Calculated properties

formula	space group	method	modulus of elasticity in shear [GPa]	elastic modulus [GPa]
PbGd₈O₁₃	R3̄m, No. 166	r²SCAN	49	130
TlHg₃TiTa₃O₁₄	R3̄m, No. 166	r2SCAN+rVV10	74	196